First-principles data

Q: What does r2SCAN+rVV10//rev-vdW-DF2 give for the surface reaction MoF2_ads → MoF_ads + F_ads on Mo(110) with 6.2 × 10¹⁴ cm⁻² of preadsorbed I (1.12 nm² of surface per periodic cell) (remark: this method puts whole depositions too far uphill)?
A: The reaction energy relative to isolated adsorbed species, without coadsorbate interactions is -0.14 eV.

Task: estimate the optB88-vdW//rev-vdW-DF2 result for RhCl(PF3)2* + Al* -> Rh(PF3)2* + AlCl* on Rh (111) (remark: this method puts whole depositions too far uphill).
Answer: reaction energy relative to isolated adsorbed species, without coadsorbate interactions -0.64 eV

Q: What does r2SCAN+rVV10 give for the reaction Zr-O + NH3 → Zr-NH2 + H-O of one molecule with one Zr-O bond in a-ZrO2 (3 typical bonds, averaged) (remark: this method missed its lab check on reaction energies; a learned potential made the glass; the search is unsure in glasses with a metal; at some sites the attacked bond doesn't fully break; at some sites it includes a lasting rearrangement of the glass)?
A: The ΔE_r with respect to the isolated gas molecule and the empty glass host (exothermic if < 0) is 1.77 eV.

Task: estimate the rev-vdW-DF2 result for Al–Me-amd bond scission in Al(Me-amd)I2* to AlI2* + Me-amd* on the Al/Ni-terminated NiAl(110) slab (Me-amd: N,N'-dimethylacetamidinate) (remark: this method puts whole depositions too far uphill).
Answer: reaction energy relative to isolated adsorbed species, without coadsorbate interactions 0.32 eV

Q: What does HSE06-D3(BJ)//r2SCAN+rVV10 with a CCSD(T) cluster correction give for the etch step (*Si)3SiH + F(g) → (*Si)3Si• + HF(g) (F• taking H) on H-terminated Si(111) (one H per surface Si atom) (computational cell spanning 1.15 nm² in the surface plane) (remark: not checked against measurements)?
A: The overall reaction energy (isolated reactants to isolated products) is -2.44 eV, the reaction energy before product desorption (relative to isolated reactants) is -2.54 eV and the desorption energy of the gas-phase product is 0.10 eV.

Task: estimate the optB88-vdW//rev-vdW-DF2 result for the decomposition of surface-bound CCHCH(O)CHCC to surface-bound CCHCH(O)CCC and hydrogen adatom on Ru(10-11) (remark: not checked against measurements).
Answer: reaction energy relative to isolated adsorbed species, without coadsorbate interactions 0.45 eV

Q: What does r2SCAN+rVV10//rev-vdW-DF2 give for dissociation of adsorbed cyclo[CH(SiCl2)CHCHCHCH] into adsorbed Cp and adsorbed SiCl2 on Si-terminated C54-TiSi2(111) (remark: not checked against measurements; the surface itself rearranges)?
A: The reaction energy relative to isolated adsorbed species, without coadsorbate interactions is -0.10 eV.

Q: What does r2SCAN+rVV10 give for the reaction MoO2Cl2 → MoO2Cl2* (between the inhibitors) at a full inhibitor layer of pivalic acid (bound by tBuCOOH → C5H9O2* + ½ H2; 3.9 per nm²), less one molecule per cell, on bare (100) face of TiN (cell footprint 1.78 nm²) (remark: not checked against measurements)?
A: The ΔE_rxn (separated reactants → adsorbed products) is -3.08 eV.

Q: What does HSE06-D3(BJ)//r2SCAN+rVV10 give for the reaction O-H* + SiMe3Cl → O-SiMe3* + HCl (SiMe3Cl = chlorotrimethylsilane) on methylated amorphous SiO2 with 2.8 Si-CH3/nm² and 1.4 OH/nm² (model of SiOCH) (cell footprint 1.45 nm²) (remark: not checked against measurements; one patch of a glass that a learned potential made; the slab may have a lower form)?
A: The ΔE_rxn (separated reactants → adsorbed products) is -0.72 eV, the overall reaction energy, separated reactants to separated products is -0.36 eV and the desorption energy of the gaseous by-product is 0.36 eV.

Q: What does HSE06-D3(BJ)//r2SCAN+rVV10 give for the reaction O-H* + Ru(EtCp)2 → O-Ru(EtCp)* + EtCpH (Ru(EtCp)2 = bis(ethylcyclopentadienyl)ruthenium) at a full inhibitor layer of butylphosphonic acid (bound by BuPO3H2 + OH* → PC4H10O3* + H2O; 4.7 per nm²), less one molecule per cell, on amorphous Ta2O5 surface with an OH density of 4.7 nm⁻² (cell footprint 1.27 nm²) (remark: not checked against measurements; one patch of a glass that a learned potential made; the reference layer relaxed to a lower form; the slab has a lower form)?
A: The ΔE_rxn (separated reactants → adsorbed products) is 1.68 eV.

Q: What does ωB97M-V//r2SCAN+rVV10 give for the etch step *Ga + *OH + HF(g) + HF(g) → *Ga-F + HF(g) + H2O(g) (HF turning OH into H2O, with a second HF as the proton's relay, with its F going to Ga) on amorphous InGaZnO4 surface with an OH density of 6.9 nm⁻² (simulation cell with a 1.16 nm² cross-section parallel to the surface) (remark: not checked against measurements; one patch of a glass that a learned potential made; the product is barely a minimum; the surface is metastable, as it has a lower form)?
A: The ΔE from separated reactants to adsorbed products, prior to desorption is -1.73 eV and the total desorption energy of both gaseous products is 1.40 eV.

Q: What does rev-vdW-DF2//r2SCAN+rVV10 give for the reaction O-H* + MoCl5 → O-MoCl4* + HCl at a full inhibitor layer of aniline (bound by aniline + OH* → C6H6N* + H2O; 2.7 per nm²) on amorphous MoO3 slab with a surface OH density of 4.1 per nm², modeling the native oxide on molybdenum (cell footprint 1.46 nm²) (remark: not checked against measurements; one patch of a glass that a learned potential made)?
A: The overall reaction energy, separated reactants to separated products is -0.71 eV.

Q: What does rev-vdW-DF2 give for the Ir(C2H4)(CO)3* fragmentation step giving Ir(CO)3* + C2H4* on an Ir(111) slab (remark: this method puts whole depositions too far uphill; a ligand is bound by another atom than usual)?
A: The reaction energy relative to isolated adsorbed species, without coadsorbate interactions is 0.05 eV.

Q: What does optB88-vdW//rev-vdW-DF2 give for the reaction Cu(acac)2* → Cu(acac)* + acac* on Al-terminated θ-CuAl2(001) precovered with 10.9 O per nm² (1.83 nm² cell, acac: acetylacetonate) (remark: this method puts whole depositions too far uphill; the surface itself rearranges; the layer rearranges into a lower form than its reference; an adsorbed state may be short-lived; it may split as it lands; a bond is so stretched that an adsorbate may be little more than its pieces; the layer rearranges into a higher form than its reference, and a lower one may exist; the layer has a lower arrangement that the search missed)?
A: The reaction energy relative to isolated adsorbed species, without coadsorbate interactions is -2.45 eV.

Task: estimate the rev-vdW-DF2//r2SCAN+rVV10 result for the reaction O-H* + Hf(NMe2)4 → O-Hf(NMe2)3* + HNMe2 (Hf(NMe2)4 = tetrakis(dimethylamido)hafnium) at a full inhibitor layer of trimethoxy(propyl)silane (bound by Si(nPr)(OMe)3 + H* → SiC5H13O2* + CH4O; 2.5 per nm²), less one molecule per cell, on amorphous HfO2 surface with an OH density of 6.7 nm⁻² (cell footprint 1.19 nm²) (remark: not checked against measurements; one patch of a glass that a learned potential made).
Answer: ΔE_rxn (separated reactants → adsorbed products) -0.61 eV and overall reaction energy, separated reactants to separated products -0.05 eV

Q: What does r2SCAN+rVV10//rev-vdW-DF2 give for *NH2 → *NH + *H on the Co/Si-terminated CoSi2(110) facet (remark: not checked against measurements)?
A: The reaction energy relative to isolated adsorbed species, without coadsorbate interactions is 0.04 eV.

Q: What does r2SCAN+rVV10//rev-vdW-DF2 give for surface decomposition of SiH3F* to SiH3* + F* on the Si termination of Mo3Si(110) (remark: not checked against measurements)?
A: The reaction energy relative to isolated adsorbed species, without coadsorbate interactions is 0.32 eV.

Task: estimate the r2SCAN+rVV10//rev-vdW-DF2 result for the reaction CH3N(CH3)CH2CHN(CH2)CH2* → CH2CHN(CH2)CH2* + N(CH3)2* on Si-terminated NiSi2(111) (remark: not checked against measurements).
Answer: reaction energy relative to isolated adsorbed species, without coadsorbate interactions -0.96 eV

Q: What does RPBE//rev-vdW-DF2 give for the reaction CH3CH2CH2CH3* → CH3CH2CH2CH2* + H* on Co(0001) (remark: not checked against measurements)?
A: The reaction energy relative to isolated adsorbed species, without coadsorbate interactions is 0.51 eV.

Task: estimate the optB88-vdW//rev-vdW-DF2 result for H atom transfer from adsorbed CH2CHCHCH to the Si-terminated (112) surface of tetragonal MoSi2, leaving CHCHCHCH* (remark: not checked against measurements).
Answer: reaction energy relative to isolated adsorbed species, without coadsorbate interactions 0.33 eV

Q: What does optB88-vdW//rev-vdW-DF2 give for the reaction Al(N(CH3)2)2Br* → Al(N(CH3)2)Br* + N(CH3)2* on Al-terminated γ-TiAl(110) (remark: this method puts whole depositions too far uphill)?
A: The reaction energy relative to isolated adsorbed species, without coadsorbate interactions is 0.13 eV.

Q: What does RPBE//rev-vdW-DF2 give for the elementary step Al(C2H5)Br* → AlBr* + C2H5* on Al3Sc(111) with mixed Al/Sc termination (remark: this method puts whole depositions too far uphill)?
A: The reaction energy relative to isolated adsorbed species, without coadsorbate interactions is 0.40 eV.

Task: estimate the r2SCAN+rVV10 result for the reaction [C2H3O2]* + HfCp(NMe2)3 → NMe2* + [C2H3O2]Hf(C5H5)(NMe2)2 (HfCp(NMe2)3 = (cyclopentadienyl)tris(dimethylamido)hafnium) at a full inhibitor layer of acetic acid (bound by AcOH + NH2* → C2H3O2* + NH3; 4.3 per nm²), less one molecule per cell, on amorphous Si3N4 with 4.3 NH2 and 4.3 NH per nm² (1.16 nm² cell) (remark: not checked against measurements; its edge-sharing tetrahedra may be unusually reactive; one patch of a glass that a learned potential made; the separated products may be too high; the slab has a lower form).
Answer: overall reaction energy, separated reactants to separated products -0.90 eV

Task: estimate the r2SCAN+rVV10 result for the reaction O-[C3H9Si]* + MoOF4 → O-MoOF3* + [C3H9Si]F at a full inhibitor layer of (dimethylamino)trimethylsilane (bound by SiMe3(NMe2) + H* → SiC3H9* + C2H7N; 2.7 per nm²) on amorphous Al2O3 with 7.2 OH per nm² (1.11 nm² cell) (remark: not checked against measurements; one patch of a glass that a learned potential made; the slab has a lower form).
Answer: ΔE_rxn (separated reactants → adsorbed products) -1.38 eV and overall reaction energy, separated reactants to separated products -0.98 eV

Q: What does HSE06-D3(BJ)//r2SCAN+rVV10 give for the reaction Cl* + H* → HCl(g) (recombinative desorption) at neighbouring atoms of two dimers in one row (Si-Cl and Si-H) on otherwise uncovered Si(001)-2×1 surface, one C atom buried just below the reacting site (cell cross-section 2.36 nm² parallel to the surface) (remark: not checked against measurements; a bare dimer is flat rather than buckled in some state; a state with two lone dangling bonds may have a lower, spin-polarized form)?
A: The reaction energy including product desorption is 3.12 eV, the reaction energy ΔE before by-product desorption, products adsorbed is 2.75 eV and the desorption energy of the gaseous product is 0.36 eV.

Task: estimate the HSE06-D3(BJ)//r2SCAN+rVV10 result for the etch step H(g) → H (on the site's neighbour Si), with the surface's Ge-Si parted (the first reaction of H• near the Si-Si back bond of (*GeF)(*Si)2SiF) on fluorine-passivated Si0.5Ge0.5(100)-2×1 surface with a single F bonded to every dimer atom (at a site with one Si that starts bonded to Si at 2.35, Ge at 2.40, Ge at 2.40 and Ge at 2.40 Å, 1.22 nm² cell) (remark: not checked against measurements; one random arrangement of the alloy).
Answer: relative energy of the product (separated reactants = 0) -1.10 eV

Q: What does rev-vdW-DF2//r2SCAN+rVV10 give for the reaction pyrrole → NC4H4* + H* (by N-H scission) on W (110), bare (cell footprint 1.13 nm²) (remark: not checked against measurements)?
A: The ΔE_rxn (separated reactants → adsorbed products) is -2.56 eV.

Q: What does RPBE//rev-vdW-DF2 give for surface decomposition of NH2* to NH* + H* on the Al termination of Al3Ta(110) (remark: not checked against measurements)?
A: The reaction energy relative to isolated adsorbed species, without coadsorbate interactions is 0.56 eV.

Q: What does r2SCAN on r2SCAN+rVV10 geometries give for the reaction Si-OH + HF → Si-F + H2O of one molecule with one Si-OH bond in amorphous Si36O75H6 cell representing SiO2 with one OH per six silicon atoms (at a representative 1.61 Å Si–O bond, with the attacked Si coordinated by 4 O, and the leaving O by 1 H and 1 Si at 124° to that bond) (remark: the same calculation in r2SCAN+rVV10 missed its lab check on reaction energies; the glass is a bond-switching model)?
A: The overall reaction energy from the separated molecule and glass to the reacted glass and gaseous by-product (negative if exothermic) is -0.33 eV.

Task: estimate the RPBE//rev-vdW-DF2 result for the reaction Cu(hfac)2* + O* → Cu(CF3C(O)CC(CF3)O)(hfac)* + OH* on Cu(111) (hfac: hexafluoroacetylacetonate) (remark: this method puts whole depositions too far uphill).
Answer: reaction energy relative to isolated adsorbed species, without coadsorbate interactions 0.36 eV

Q: What does r2SCAN+rVV10//rev-vdW-DF2 give for the surface reaction Si3H8_ads + F_ads → SiH3SiH2SiH2_ads + HF_ads on Ru/Si-terminated CsCl-structure RuSi(110) (remark: not checked against measurements; an adsorbate has partly split)?
A: The reaction energy relative to isolated adsorbed species, without coadsorbate interactions is 1.13 eV.

Task: estimate the optB88-vdW//rev-vdW-DF2 result for *HfCl3 → *HfCl2 + *Cl on the Hf/N-terminated HfN(100) facet (remark: this method puts whole depositions too far uphill; the program warned about an electronic state).
Answer: reaction energy relative to isolated adsorbed species, without coadsorbate interactions -0.18 eV